* La6AsSe5 (C2/m): r2SCAN+rVV10 reflectivity (450 nm) 18 %, reflectivity (550 nm) 16 %, reflectivity (633 nm) 15 %, reflectivity (650 nm) 19 %
* YBi (P6_3/mmc): r2SCAN+rVV10 reflectivity (450 nm) 43 %, reflectivity (550 nm) 40 %, reflectivity (633 nm) 40 %, reflectivity (650 nm) 39 %
* Fe2Ni (P-3m1): r2SCAN reflectivity (450 nm) 57 %, reflectivity (550 nm) 57 %, reflectivity (633 nm) 62 %, reflectivity (650 nm) 63 %
* ScNiCu4 (F-43m): r2SCAN reflectivity (450 nm) 44 %, reflectivity (550 nm) 62 %, reflectivity (633 nm) 70 %, reflectivity (650 nm) 69 %
* Ta2Rh4Zn3 (C2/m): r2SCAN reflectivity (450 nm) 53 %, reflectivity (550 nm) 53 %, reflectivity (633 nm) 54 %, reflectivity (650 nm) 54 %
* RhPdGe2 (Pmc2_1): r2SCAN reflectivity (450 nm) 52 %, reflectivity (550 nm) 53 %, reflectivity (633 nm) 51 %, reflectivity (650 nm) 51 %
* ScCoIn (Cmcm): r2SCAN reflectivity (450 nm) 47 %, reflectivity (550 nm) 47 %, reflectivity (633 nm) 44 %, reflectivity (650 nm) 44 %
* Y2RhAs2 (P6_3/mmc): r2SCAN reflectivity (450 nm) 33 %, reflectivity (550 nm) 30 %, reflectivity (633 nm) 34 %, reflectivity (650 nm) 33 %
* Sc5SeS5 (C2/m): r2SCAN reflectivity (450 nm) 15 %, reflectivity (550 nm) 6 %, reflectivity (633 nm) 15 %, reflectivity (650 nm) 20 %
* Sr4BiP2 (I-42d): r2SCAN+rVV10 reflectivity (450 nm) 36 %, reflectivity (550 nm) 25 %, reflectivity (633 nm) 18 %, reflectivity (650 nm) 16 %
* Zr6SnSb2 (P-62m): r2SCAN reflectivity (450 nm) 36 %, reflectivity (550 nm) 49 %, reflectivity (633 nm) 65 %, reflectivity (650 nm) 66 %
* Pd3InO6 (Cmmm): r2SCAN reflectivity (450 nm) 38 %, reflectivity (550 nm) 41 %, reflectivity (633 nm) 38 %, reflectivity (650 nm) 38 %
* Zr2IrGe (P21/m): r2SCAN reflectivity (450 nm) 45 %, reflectivity (550 nm) 48 %, reflectivity (633 nm) 51 %, reflectivity (650 nm) 52 %
* Ni3IrSb8 (P2/m): r2SCAN reflectivity (450 nm) 59 %, reflectivity (550 nm) 58 %, reflectivity (633 nm) 56 %, reflectivity (650 nm) 56 %
* Ti2Pt2In (P4/mbm): r2SCAN reflectivity (450 nm) 54 %, reflectivity (550 nm) 56 %, reflectivity (633 nm) 58 %, reflectivity (650 nm) 57 %
* Ni4Cu2Zn3 (C2/m): r2SCAN reflectivity (450 nm) 51 %, reflectivity (550 nm) 54 %, reflectivity (633 nm) 60 %, reflectivity (650 nm) 61 %
* Zr4NbC5 (I4/mmm): r2SCAN reflectivity (450 nm) 40 %, reflectivity (550 nm) 44 %, reflectivity (633 nm) 44 %, reflectivity (650 nm) 44 %
* Y3Ag3SnSe8 (R-3m): r2SCAN+rVV10 reflectivity (450 nm) 32 %, reflectivity (550 nm) 30 %, reflectivity (633 nm) 27 %, reflectivity (650 nm) 26 %
* Sc4HfSb5 (Immm): r2SCAN+rVV10 reflectivity (450 nm) 44 %, reflectivity (550 nm) 44 %, reflectivity (633 nm) 43 %, reflectivity (650 nm) 43 %
* CaPt5Sb (R-3): r2SCAN reflectivity (450 nm) 58 %, reflectivity (550 nm) 58 %, reflectivity (633 nm) 59 %, reflectivity (650 nm) 59 %
* SrPd3Si (Imma): r2SCAN reflectivity (450 nm) 53 %, reflectivity (550 nm) 51 %, reflectivity (633 nm) 51 %, reflectivity (650 nm) 50 %
* YCo2RhSi2 (Imma): r2SCAN reflectivity (450 nm) 44 %, reflectivity (550 nm) 49 %, reflectivity (633 nm) 52 %, reflectivity (650 nm) 53 %
* BaMg2GaGe (I4mm): r2SCAN reflectivity (450 nm) 48 %, reflectivity (550 nm) 46 %, reflectivity (633 nm) 52 %, reflectivity (650 nm) 53 %
* Rh3Zn2Ga (P4/mmm): r2SCAN reflectivity (450 nm) 50 %, reflectivity (550 nm) 50 %, reflectivity (633 nm) 48 %, reflectivity (650 nm) 48 %